Compound	Symmetry	Theory	Result
Co7H4P6O24	No. 2	r²SCAN+U	hole mass (at 12° from [110]) 8.1 m_e; hole mass (at 19° from the normal to the ab plane) 11 m_e; hole mass (at 25° from [1−10]) 29 m_e
LiSr2AlC4N8	No. 15	r2SCAN	hole mass (along b) 1.4 m_e; hole mass (at 3° from [10−1]) 2.5 m_e; hole mass (at 3° from [101]) 5.2 m_e